Within PET-MAD-S 1.6 (machine-learned potential), Al5V in R-3c (+1% biaxial strain in the (0001) plane) is found to have an energy relative to the unstrained cell of 1.757 meV/atom and a mean in-plane stress, positive in tension of 1.832 GPa.
ordered Si0.5Ge0.5 in Pmma (+1.8% shear strain between [010] and [100]) was studied in Tersoff (force field), where its energy relative to the unstrained cell equals 0.891 meV/atom and its shear stress equals 0.745 GPa.
Within PBE, rhombohedral perovskite lanthanum gallate (+1.5% uniaxial strain along [0001]) is found to have an energy relative to the unstrained cell of 2.002 meV/atom and a uniaxial stress, positive in tension of 3.509 GPa.
Within PET-MAD-S 1.6 (machine-learned potential), vacancy-ordered double perovskite cesium tin(IV) iodide (+1.5% biaxial strain in the (001) plane) is found to have an energy relative to the unstrained cell of 0.506 meV/atom and a mean in-plane stress, positive in tension of 0.148 GPa.
pyrochlore bismuth stannate (+3% biaxial strain in the (001) plane) was studied in PET-OMat-S (machine-learned potential), where its energy relative to the unstrained cell equals 20.21 meV/atom and its mean in-plane stress, positive in tension equals 7.439 GPa.
Within PBEsol, bct tin in I4/mmm (-1.2% biaxial strain in the (110) plane) (remark: doubtful) is found to have an energy relative to the unstrained cell of 1.641 meV/atom.
Within PBE, AsNb6P5 in C2 (+3% uniaxial strain along [100], other dimensions held) is found to have an energy relative to the unstrained cell of 16.98 meV/atom and a uniaxial stress, positive in tension of 10.93 GPa.
Within PBEsol, NaFeN in P63mc (+1% biaxial strain in the (10-10) plane) is found to have an energy relative to the unstrained cell of 1.331 meV/atom and a mean in-plane stress, positive in tension of 1.679 GPa.
NiAu in C2/m (-1% biaxial strain in the (100) plane) was studied in PBEsol (remark: doubtful), where its energy relative to the unstrained cell equals 2.592 meV/atom.
Within PET-OMat-S (machine-learned potential), TiW4 in C2/m (-1.5% uniaxial strain along [010]) is found to have an energy relative to the unstrained cell of 2.775 meV/atom and a uniaxial stress, positive in tension of -3.660 GPa.
Within PET-OMat-S (machine-learned potential), NbO5V in Pmn2_1 (-2% uniaxial strain along [010]) is found to have an energy relative to the unstrained cell of 1.586 meV/atom and a uniaxial stress, positive in tension of -1.988 GPa.
Within PET-OMAD-S (machine-learned potential), MgGeN2 in R3m (+2% biaxial strain in the (0001) plane) is found to have an energy relative to the unstrained cell of 9.449 meV/atom and a mean in-plane stress, positive in tension of 5.995 GPa.